[HSE06 hybrid DFT] Rb2PdPo2 (space group Immm): total magnetic moment per atom = 0.00 μB/atom
[r2SCAN meta-GGA] UCsO₃I (space group Cmcm, no. 63): formation energy per atom = -2.76 eV per atom
[r2SCAN meta-GGA] Ga₃CuScLi₃ (space group R3m, no. 160): mean atomic volume = 14.8 Å³ per atom
[r2SCAN meta-GGA] CdAl2GeN4 (space group I-42m): theoretical band gap E_g = 2.60 eV
[DFT (PBEsol)] UO2Cl (space group Cmcm): mean atomic volume = 19.9 Å³ per atom
[DFT (PBE)] LaAgOS (space group P4/nmm, no. 129): calculated density = 6.43 g/cm^3, energy above the convex hull of competing phases = 5 meV per atom, cohesion energy = 5.23 eV per atom [expt.: density = 6.3 g/cm³ (directly measured, not from X-ray cell, measured density)]
[r²SCAN+rVV10] MgV2N4 (space group R-3m): calculated density = 3.64 g/cm^3, energy above the convex hull of competing phases = 228 meV per atom, cohesion energy = 5.32 eV per atom
[r²SCAN+rVV10] CdPa₂As₄ (space group I-42d, no. 122): theoretical band gap E_g = 0.41 eV
[r²SCAN+U+rVV10] Fe₂OF₄·4H₂O (space group C2/m, no. 12): largest site-resolved magnetic moment = 3.80 μB, μ_0M = 0.00 T, energetic preference for ferromagnetism over the lowest-lying alternative ordering = -202.6 meV per magnetic atom
[r2SCAN meta-GGA] Sr₄N₂BrF (space group R-3m, no. 166): theoretical band gap E_g = 2.04 eV
[r2SCAN meta-GGA] VNbO₂ (space group R-3m, no. 166), non-spin-polarized: mean atomic volume = 11.2 Å³ per atom
[r2SCAN meta-GGA] Co₂GeS₄ (space group P-42m, no. 111): total magnetic moment per atom = 0.00 μB/atom
[r2SCAN meta-GGA] Sc3Hg4C (space group Immm): calculated density = 9.94 g/cm^3, energy above the convex hull of competing phases = -5 meV per atom, cohesion energy = 3.11 eV per atom, DOS at E_F = 0.44 per eV per atom
[HSE06+D3] plumbous oxide (space group Cmc2₁, no. 36): total magnetic moment per atom = 0.00 μB/atom
[HSE06+D3] InSbO₂ (space group Imma, no. 74): theoretical band gap E_g = 0.00 eV
[RPBE] Sn₂Ag₃Y₃Se₈ (space group R-3m, no. 166), compare: mixture: V_RPBE = 26.44 Å³ per atom, RPBE enthalpy of formation ΔH_f at 0 K = -0.942 eV per atom